Computed values

Formula & Space group & System & Theory & Result \\
\hline
VHfS4 & P-6m2 & no spin & PBE+D3(BJ) & lattice constant a 3.341 Å; lattice constant c 11.64 Å; density 5.279 g/cm³; mean distance to the nearest neighbour 2.450 Å \\
InCu3O2 & R-3m & -1.6% biaxial strain in the (0001) plane & GGA-PBEsol & lattice constant a 5.649 Å; lattice constant c 9.912 Å; density 6.138 g/cm³; mean distance to the nearest neighbour 1.942 Å; shortest distance from In to its first shell of neighbours 2.450 Å; longest distance from In to its first shell of neighbours 2.450 Å \\